GGA-PBEsol gives Sc-site Mn at the [001] symmetric tilt Σ5 (310) boundary in the L1₂ intermetallic Al3Sc (one segregated atom for every 1.06 nm² of boundary) (remark: not checked against measurements) a Rice-Wang strengthening energy per solute atom (positive = strengthening, negative = embrittling), solute in its most stable site on either fracture surface of -0.10 eV. r²SCAN predicts that F solute atom in the Σ9 (114)/[1-10] symmetric tilt GB of face-centred cubic Ir (one segregated atom for every 1.25 nm² of boundary) (remark: only its sign was checked against measurements; the parted cell's thin grains changed as it relaxed) has a change in Griffith work of interfacial separation per solute atom (Rice-Wang, negative if embrittling), solute kept at the site where cleavage finds it of -1.21 eV and a ΔW_sep (solute at its as-cleaved surface site) of -0.15 J/m². GGA-PBEsol predicts that B substituting for Si at the coincidence interface of tetragonal MoSi2(110) with β-Si3N4(0001) (1 solute per 0.53 nm², 3:1 surface unit cell match, twist angle 29.9°, Si3N4 strain 3.1% and 2.8%) (remark: the same calculation in r2SCAN missed its lab check; an idealized interface, with no sites tried inside the Si3N4; the fracture surfaces are metastable) has a change in ideal work of separation per segregant atom, Rice-Wang thermodynamic model, segregant on the MoSi2 fracture surface (negative if embrittling) of 0.37 eV. RPBE predicts that P substituting for Al at the coincidence interface of Al3Sc(111) with Ru(0001) (one solute atom per 0.87 nm², matched at 3:13 surface cells, rotated by 16.1°, Ru strained by 2.7% and 2.7%) (remark: the same calculation in r2SCAN missed its lab check; an idealized interface, with no sites tried inside the Ru; the conductor would break within itself first) has a change in ideal work of separation per segregant atom, Rice-Wang thermodynamic model, segregant on the Al3Sc fracture surface (negative if embrittling) of -0.34 eV. RPBE gives Sn at the bcc Mo Σ11 (332)[1-10] symmetric tilt boundary (one segregated atom for every 0.93 nm² of boundary) (remark: only its sign in r2SCAN was checked against measurements) a Rice-Wang strengthening energy per solute atom (positive = strengthening, negative = embrittling), solute in its most stable site on either fracture surface of -1.84 eV. r²SCAN gives the Al_Co substitution at the CSL Σ5 (310)[001] symmetric tilt boundary in CaF2-structured CoSi2 (one segregated atom for every 0.89 nm² of boundary) (remark: not checked against measurements; the host has moments that may be an artifact; the fracture surfaces are metastable) a Rice-Wang strengthening energy per solute atom (positive = strengthening, negative = embrittling), solute in its most stable site on either fracture surface of -0.55 eV, a Δ(2γ_int), solute at its most stable site on either fracture surface of -0.10 J/m² and an E_seg^FS (substitutional in bulk CoSi2 → lowest-energy site on either fracture surface, negative = bound) of -2.79 eV. r²SCAN gives the Sc-doped (11-21)[1-100] symmetric tilt GB in hcp Ru (one segregated atom for every 0.84 nm² of boundary) (remark: only its sign was checked against measurements; the host has moments that may be an artifact) a Rice-Wang strengthening energy per solute atom (positive = strengthening, negative = embrittling), solute in its most stable site on either fracture surface of -1.58 eV and a Δ(2γ_int), solute at its most stable site on either fracture surface of -0.30 J/m². GGA-PBEsol gives substitution of Si by B at the coincidence interface formed by the Si-terminated (111) surface of CoSi2 and the Ta-terminated (0001) surface of WC-type TaN (1 solute per 0.86 nm², 7:12 surface unit cell match, twist angle 10.9°, TaN strain -2.2% and -2.2%) (remark: the same calculation in r2SCAN missed its lab check; an idealized interface, with no sites tried inside the TaN; the conductor would break within itself first) a change in ideal work of separation per segregant atom, Rice-Wang thermodynamic model, segregant on the TaN fracture surface (negative if embrittling) of 2.22 eV. GGA-PBEsol predicts that P at the coincidence interface of Rh(111) with N-terminated wurtzite AlN(000-1) (one solute atom per 0.75 nm², matched at 4:3 surface cells, rotated by 30°, AlN strained by -0.1% and -0.1%) (remark: the same calculation in r2SCAN missed its lab check; an idealized interface, with no sites tried inside the AlN) has a Rice-Wang embrittlement energy per solute atom, signed negative for embrittlers and positive for cohesion enhancers, solute ending up on the Rh fracture surface of -0.33 eV. GGA-PBEsol predicts that interstitial B at the Σ5 (210)[001] symmetric tilt grain boundary in CsCl-type NiAl (one solute atom per 0.73 nm²) (remark: not checked against measurements) has a Rice-Wang strengthening energy per solute atom (positive = strengthening, negative = embrittling), solute in its most stable site on either fracture surface of -0.18 eV. GGA-PBEsol predicts that manganese at the asymmetric Σ9 (111)/(-1-15)[1-10] tilt boundary in face-centered cubic copper (one segregated atom for every 1.00 nm² of boundary) (remark: only its sign in r2SCAN was checked against measurements) has a change in Griffith work of interfacial separation per solute atom (Rice-Wang, negative if embrittling), solute kept at the site where cleavage finds it of 0.23 eV. GGA-PBEsol gives interstitial C at the coincidence interface of Si-terminated CoSi2(111) with bcc Ta(110) (1.22 nm² of interface per solute atom, supercell with 5:8 surface cells, rotation angle 24.7°, in-plane strains in Ta of 0.5% and -1.5%) (remark: the same calculation in r2SCAN missed its lab check; an idealized interface, with no sites tried inside the Ta; the conductor would break within itself first) a Rice-Wang embrittlement energy per solute atom, signed negative for embrittlers and positive for cohesion enhancers, solute ending up on the Ta fracture surface of -0.45 eV. RPBE gives H at the Ir/TiN coincidence phase boundary with (111) planes facing each other and N-terminated TiN (1 solute per 1.02 nm², 16:13 surface unit cell match, twist angle 13.9°, TiN strain 0.8% and 0.8%) (remark: the same calculation in r2SCAN missed its lab check; an idealized interface, with no sites tried inside the TiN) a Rice-Wang embrittlement energy per solute atom, signed negative for embrittlers and positive for cohesion enhancers, solute ending up on the Ir fracture surface of -0.67 eV. GGA-PBEsol predicts that interstitial F at the metastable form of the coincidence interface of Al-terminated θ-CuAl2(001) with Ta-terminated WC-type TaN(0001) (1 solute per 1.08 nm², 3:15 surface unit cell match, twist angle 15°, TaN strain 0.1% and -3.7%) (remark: the same calculation in r2SCAN missed its lab check; an idealized interface, with no sites tried inside the TaN; the clean interface may be only metastable; the conductor would break within itself first; the fracture surfaces are metastable) has a change in ideal work of separation per segregant atom, Rice-Wang thermodynamic model, segregant on the CuAl2 fracture surface (negative if embrittling) of -0.92 eV. r²SCAN gives F at an interstitial site of the Σ5 (310)[001] symmetrical tilt boundary in CsCl-structured RuAl (one segregated atom for every 0.84 nm² of boundary) (remark: not checked against measurements) a change in Griffith work of interfacial separation per solute atom (Rice-Wang, negative if embrittling), solute kept at the site where cleavage finds it of -2.73 eV, a ΔW_sep (solute at its as-cleaved surface site) of -0.52 J/m² and an interstitial free-surface segregation energy relative to bulk RuAl, solute left where the cleavage places it (negative when bound) of -5.37 eV. GGA-PBEsol predicts that interstitial O at the coincidence interface of C54 TiSi2(001) with Si-terminated 3C-SiC(111) (one solute atom per 0.59 nm², matched at 3:7 surface cells, rotated by 10.7°, SiC strained by 1.6% and 1%, with a the shortest axis and c the longest) (remark: the same calculation in r2SCAN missed its lab check; an idealized interface, with no sites tried inside the SiC; includes a transfer of charge that parted faces wouldn't have) has a change in ideal work of separation per segregant atom, Rice-Wang thermodynamic model, segregant on the SiC fracture surface (negative if embrittling) of -0.73 eV.